Calculated properties

We ran r²SCAN on HSE06 geometries on lanthanum-site chromium (Cr_La) in hexagonal lanthana (charge -1, spin 2, about C1 symmetry, nucleus: La with 7 O at 2.34 to 2.77 Å, 4.03 Å from the atom with the most spin) and found that its N↑ − N↓ in the atom's Voronoi cell is 0.006 electrons. We ran PBEsol ΔSCF on r²SCAN+rVV10 geometries on a C atom (bonded to 3 H and Pt; C-Pt 2.12 Å; one of 2 alike) of intact adsorbed Pt(MeCp)Me3 on clean Si(100)-p(2×2) surface with asymmetric dimers (coverage = 0.85/nm2) (remark: not checked against measurements; partly dissociated, with a bond stretched by over 18%; at best metastable, as a reacted form is lower) and found that its core-level C 1s binding-energy shift (relative to C bonded to 3 H and Pt in gaseous Pt(MeCp)Me3) is -1.26 eV. When the reaction Si-CH3 + H2S → Si-SH + CH4 of one molecule with one Si-CH3 bond in organosilicate glass (SiCOH) with one methyl group to three Si (modelled as Si30C10O55H30) (at one 1.84 Å bond picked as typical, with the attacked Si bonded to 3 O and 1 C, and the leaving C to 3 H and 1 Si at angles of 110°, 111° and 111° to the bond) is calculated with rev-vdW-DF2 on r²SCAN+rVV10 geometries (remark: barely checked against measurements; the glass is a bond-switching model; probably about 0.2 eV too low, to judge by coupled cluster on molecules; the saddle has a second imaginary mode), the transition-state energy relative to the gas-phase molecule and pristine glass is 2.45 eV and the reaction barrier measured from the molecule's most stable state beside the bond is 2.79 eV. When gaseous P2H4 (name: diphosphane) is calculated with binary-encounter-Bethe (BEB) theory on Hartree-Fock orbitals with an ωB97M-V threshold (remark: this method missed its lab check), the peak electron-impact TICS is 8.90 Å². We ran rev-vdW-DF2 on r²SCAN+rVV10 geometries on one H2O molecule in MgSiO3 (amorphous) (energetically preferred site in one glass model, centered 2.22 Å from the nearest atom of the unperturbed network, closest approach H–O at 1.68 Å) (remark: not checked against measurements; a learned potential made the glass; for the intact gas, which may also react with the glass) and found that its solution energy (relative to the free gas, negative if bound) is -1.20 eV. When the DMATMS/Cu(110) adsorption system with a bare substrate surface (molecularly adsorbed at 0.93 per nm²) is calculated with r²SCAN+rVV10, the shortest bond from adsorbate N to surface Cu is 2.15 Å, the largest Si-N bond length change, adsorbed minus free molecule is 0.070 Å, the largest C-N bond length change, adsorbed minus free molecule is 0.031 Å and the largest Si-C bond length change, adsorbed minus free molecule is -0.011 Å. When BAs (F-43m) at 3.12% C occupancy of the As site (1.1×10²¹ C atoms per cm³) (without spin-orbit coupling, periodic arrangement of neutral dopant atoms, undoped bulk r2SCAN cell dimensions) is calculated with TASK on r²SCAN geometries (remark: not checked against measurements), the carrier group velocity at the Fermi surface divided by that of the pristine host band, corrected for the array's zone folding is 0.99, the spectral weight of the unfolded band at the Fermi surface is 97 %, the fraction of the band's weight on carbon at the Fermi surface is 1.7 % and the contribution of the replaced host atom to the band at the Fermi surface before doping is 1.8 %. We ran a mean-field microkinetic model on rev-vdW-DF2 (worse than guessing on published processes) on thermal ALD of CuAl2 on Al/Cu-terminated θ-CuAl2(101) from Cu(P(CH3)3)(acac), then Al(N(CH3)2)3, then H2 (doses: 10 Pa for 2 s then 100 Pa for 10 s then 100 Pa for 10 s, with 5 s purges, acac: acetylacetonate) (remark: this model missed its lab check; growth from the precursor alone may be false; the precursor already loosens a ligand as it lands; the model has no sink for the precursor's carbon, so any that stays limits growth; saturation is unsure, as dense layers rebuild the surface; no growth of CuAl2, with solid C favoured; that may be false, as this functional puts deposition too far uphill; the co-reactant alone keeps depositing its own metal; not yet steady) and found that its net growth per cycle (GPC) of Al at 300 °C is -0.011 atoms/nm² and its net growth per cycle (GPC) of Cu at 300 °C is 0.024 atoms/nm². We ran optB88-vdW on rev-vdW-DF2 geometries on an ordered monolayer of the thiol C4H10S (R-SH → RS* + ½ H2, R = butyl) on unmodified ZrN (100) surface (coverage 3.18 molecules nm⁻², 1 per surface cell) (remark: this kind of calculation missed its lab check; such changes were mostly too negative; noisy by about 0.05 eV) and found that its ΔΦ is 0.82 eV. We ran r²SCAN with semicore states on an O atom (bonded to 1 In and 2 Ga at 1.86 to 2.19 Å) in amorphous phase of In-Ga-Zn-O with 2:1:3 cation stoichiometry (pristine, quenched model 5) (remark: such values missed their lab check; a learned potential made the glass) and found that its ¹⁷O quadrupolar coupling constant C_Q is 5.07 MHz. When aluminum-site rhodium (Rh_Al) in luzonite Ga0.75Al0.25As [P-43m] (ordered alloy) is calculated with HSE06 hybrid DFT (remark: less sure for a partly filled d or f shell; a charge may not be stable; a lower state may be missing), the charge-state transition level (+/2+) referenced to the VBM is 0.08 eV and the charge-state transition level (+/2+) under the CBM is 1.60 eV. We ran ωB97M-V/SMD//B3LYP-D4 on the second transition state in the aqueous cleavage of the Ga-As bond of GaCl2(H2O)-AsH2 (a cluster model of GaAs) by HBr (3 further explicit waters, etchant at 1 mol/L, its parts already together, a path on which the metal first binds the new group; at this point: H transfer) and found that its Wiberg index of the scissile Ga–As bond to the leaving group is 0.82, its partial charge on the central Ga from IAO population analysis is 0.60 e and its IAO charge on the leaving As is 0.21 e. We ran r²SCAN-D4/SMD//B3LYP-D4 with 12 explicit outer waters on the formation of [Co(C2H3N3)2(H2O)4]³⁺ from [Co(C2H3N3)(H2O)5]³⁺ and C2H3N3 in water with loss of H2O (ligand, in any protonation state: 1,2,4-triazole) (remark: the same calculation in ωB97M-V/SMD missed its lab check; the method's mean absolute error on like measurements is 2.9 log units) and found that its common logarithm of the equilibrium binding constant at 25 °C is 6.3. When the reaction Ir(CH2CHCH2)(CO)3* → Ir(CH2CCH2)(CO)3* + H* on Ir(211) precovered with 2.2 CH2CHCH2 per nm² (1.82 nm² cell) is calculated with harmonic transition-state theory on RPBE//rev-vdW-DF2 (remark: may be too fast, as any rise to the separated fragments isn't counted), the log10 γ (reaction probability per gas-phase collision with the surface, no blocking by the layer, 300 °C) is -8.0. When a Ga atom (bonded to 4 O; 3.36 Å from the defect) at interstitial H (charge +1; as a hydroxyl; nearest metals Zn at 2.4 Å, Zn at 2.5 Å, Ga at 2.6 Å, Zn at 2.7 Å and Ga at 3.4 Å) in amorphous Ga-Zn oxide (Ga:Zn = 1:2) is calculated with LAK on r²SCAN geometries (remark: such values missed their lab check; a learned potential made the glass; includes a lasting rearrangement of the glass; the sign means little, as η is near 1), the ⁷¹Ga NMR quadrupolar coupling parameter C_Q is -19.4 MHz. When the reaction Rh(EtCp)(cod)* → Rh(EtCp)* + cod* on Rh(211) precovered with 1.1 (EtCp) per nm² (1.78 nm² cell, cod: 1,5-cyclooctadiene) is calculated with rev-vdW-DF2 (remark: this method missed its lab check on clean surfaces' barriers; the clean surface was searched harder than the layer; DFT didn't follow the whole path; the clean surface's value is doubtful), the transition-state energy relative to that on the clean surface, both referenced to the gas phase is 0.33 eV. We ran PBEsol ΔSCF on r²SCAN+rVV10 geometries on a Si atom (in Cl5Si2; bonded to 2 Cl and Si, and to F of the surface) of reacted Si2Cl6 (split into Cl5FSi2 (with F from the slab, on Hf) and Cl (on Hf)) on amorphous HfO2 bearing 6.7 fluorine atoms per square nanometer (coverage = 0.84/nm2) (remark: not checked against measurements; one small patch, and a learned potential made the glass; the surface is metastable, as it has a lower form; other products may be lower) and found that its ΔE_B(Si 2p3/2) relative to Si coordinated by 3 Cl and one Si in Si2Cl6 gas is 0.08 eV. We ran RPBE//rev-vdW-DF2 on PF2 adsorbed on Al-terminated Ni2Al3(10-11) (remark: the same calculation in rev-vdW-DF2 missed its lab check; some starts fell apart, so it may be short-lived) and found that its reaction energy to form it from the gases HF, PH3 and H2 is -1.28 eV. When HCOOH* dissociation into HCO* and OH* on Mo(110) with 3.6 preadsorbed PF3 per nm² (supercell area of 1.12 nm²) is calculated with harmonic transition-state theory on r²SCAN+rVV10//rev-vdW-DF2 (remark: the same calculation in rev-vdW-DF2 missed its lab check on clean surfaces' barriers), the log10 k_f(200 °C) in s⁻¹ is 10.2, the log10 k_f(300 °C) in s⁻¹ is 10.7, the log10 k_f(400 °C) in s⁻¹ is 11.2 and the log10 of the reverse rate coefficient in s⁻¹ per surface site at 300 °C, for unit coverages of the reacting species is -3.8. We ran r²SCAN+rVV10//rev-vdW-DF2 on Ni(CH2CHCH2)Cp adsorbed on Al/Ni-terminated NiAl(110) precovered with 3.0 (Cp) per nm² (supercell area of 1.64 nm²) (remark: the same calculation in rev-vdW-DF2 missed its lab check on clean surfaces; the clean surface's cell may differ in width) and found that its shift in adsorption energy vs. the clean surface (positive if weaker) is 0.06 eV. We ran r2SCAN meta-GGA on titanium-site aluminum (Al_Ti) in anatase (titania) (N↑ − N↓ equivalent to 1 μB at q = 0 and 0 μB at q = -1) (remark: the same atoms are lower as another defect; the host also self-traps holes; from an extrapolated curve; such barriers missed their lab check, and real ones can be far lower) and found that its classical hole capture barrier at charge -1 from the configuration coordinate diagram is 0.14 eV and its non-radiative hole-capture barrier by Marcus theory, starting from charge state -1 is 0.18 eV. When the ligand transfer O* + MoF6 → O-MoF5* + F*, which hands F to a top Al atom (originally bonded to 3 O) on adsorbate-free amorphous Al2O3 (1.11 nm² supercell) is calculated with rev-vdW-DF2//r²SCAN+rVV10 (remark: not checked against measurements; a higher saddle may lie on the way; one patch of a glass that a learned potential made), the E_TS relative to the separated reactants is -2.07 eV and the reverse activation barrier, E_a,rev is 0.16 eV. When an In atom (bonded to 6 O; to 5 O without the defect; 3.84 Å from the defect) at an O vacancy (charge 0; the missing O was bonded to 1 In, 1 Ga and 1 Zn; nearest metals Ga at 1.5 Å, In at 1.8 Å, Zn at 2.5 Å, Ga at 3.3 Å and Ga at 3.5 Å) in amorphous phase of In-Ga-Zn-O with 1:4:1 cation stoichiometry is calculated with HSE06 on r²SCAN geometries (remark: such values missed their lab check, which had only other elements; a learned potential made the glass), the ¹¹⁵In C_Q is 198 MHz. We ran DD-RSH-CAM on K on Al's site in Al4Sb3As [P-43m] (an ordered alloy) and found that its nearest-neighbour K–As distance, charge state +1 is 3.06 Å, its magnitude of the K displacement from its lattice site for defect charge +1 is 1.19 Å, its nearest-neighbour K–As distance, charge state 0 is 2.97 Å, its magnitude of the K displacement from its lattice site for defect charge 0 is 0.99 Å, its nearest-neighbour K–As distance, charge state -1 is 2.94 Å and its magnitude of the K displacement from its lattice site for defect charge -1 is 1.03 Å.